compound	space group	system	theory	remark	result
ZrSc2N2	No. 71	-	r2SCAN+rVV10	-	formation energy from the elements -1.7 eV atom⁻¹
AlB2-type USi2	-	(10-11)-oriented surface	DFT (r2SCAN)	on (10−11), next to Si and U	EFS(H2 dissociation, adjacent fragments, r²SCAN) 0.14 eV
CaCrTiP3O12	No. 161	-	r2SCAN+U	-	bulk elastic modulus 140 GPa
AlNb6Ta	No. 65	-	DFT (r2SCAN)	-	crystal density 8.97 g cm⁻³; signed distance to the hull of all other phases (positive above) 47 meV/atom; crystal binding energy relative to isolated atoms 6.33 eV atom⁻¹; Fermi-level density of states 1.08 per eV per atom
CO	Pnma	-	r2SCAN+rVV10	-	formation energy from the elements -0.3 eV atom⁻¹
HgCd2Te3	Cc	-	HSE06+D3	-	magnetization M 0.0 μ_B/atom
Mo3Nb8CoO32	No. 1	(01-2)-oriented surface	DFT (r2SCAN)	-	surface energy 0.5 J m-2
Bi4La5Te	No. 71	-	DFT (r2SCAN)	-	formation energy from the elements -1.4 eV atom⁻¹